DFT results

compound  symmetry  system  method  remark  result
Eu2Ru5Si9  I4/mmm  -  PBE+U  -  maximum atom-resolved spin moment 6.650 μ_B
Mg2CdHgTe4  Cm  -1.5% biaxial strain in the (001) plane  DFT-PBEsol  -  longest Te bond length in the first coordination shell 2.822 Å; lattice strain Δd/d_0 of the (001) planes 1.828 %
LiPTeO6  Imma  -  MACE-MPA-0 (machine-learned potential)  -  formation energy from the elements -1.59 eV per atom
Cd4SSe3  P4/mmm  -  rev-vdW-DF2  -  average volume per atom 22.5 A^3/atom
Zn2SSe  R3m  -  PBE0@PBE  -  calculated E_g^dir 3.314 eV
Mg4SeTe3  P-4m2  ε_biax = -0.75% in the (100) plane  MACE-MPA-0 (machine-learned potential)  -  E_strain 0.739 meV per atom; average in-plane stress (tensile positive) -0.489 GPa
Rb2MnF4  I4/mmm  -  DFT-PBEsol  -  formation energy from the elements -2.60 eV per atom
Li2CuI3  P-3m1  -  hybrid DFT (HSE06)  -  calculated E_g^dir 2.897 eV
La2TaSbO8  Cm  +2% biaxial strain in the (010) plane  DFT-PBEsol  -  longest O bond length in the first coordination shell 2.114 Å; lattice strain Δd/d_0 of the (010) planes -0.969 %
Zr10Al3Sn3  P-62m  -  DFT (r2SCAN)  -  electronic DOS in a window of about ±0.4 eV centered on the Fermi energy 0.609 states/eV per atom
BaSrH4  P4/mmm  -  DFT (LDA)  doubtful: the gap is so narrow that the bands may be inverted  hole effective mass m_h* harmonically averaged over directions 0.287 m₀
InP  -  ε_biax = +1.2% in the (110) plane  GFN1-xTB (tight binding)  -  E_strain 2.652 meV per atom; average in-plane stress (tensile positive) 1.338 GPa
LaGeNO2  I212121  -  SevenNet-l3i5 (machine-learned potential)  -  lowest zone-center optical phonon frequency (negative if imaginary) -194.1 cm⁻¹
YRu2Si2  I4/mmm  -  DFT-PBE  -  lowest zone-center optical phonon frequency (negative if imaginary) 135.9 cm⁻¹
CaGeMoO6  P312  -  PET-MAD-S 1.6 (machine-learned potential)  -  compression modulus 115 GPa
Ba2ZrTiO6  P4/mmm  in the Sr2ZrTiO6 lattice  DFT (LDA)  -  calculated E_g^dir 2.353 eV